Simulation summary

Crystal	Case	Theory	Remark	Harmonic frequency [cm-1]
OH-terminated α-cristobalite SiO2(101) with 4.9 single Si-OH groups per nm²	band of the O-H stretch of weakly hydrogen-bonded OH bonded to Si (one mode per cell) at the reacting site before the step Si-O-H* + HfCl4 → Si-O-HfCl3* + HCl (earlier: SiCl4 binds at O-H and loses Cl as HCl, then H2O replaces the grafted group's Cl with OH, releasing HCl (three times)), 1.6 nm² cell	DFT (PBEsol)	such values missed their lab check in r2SCAN+rVV10	3628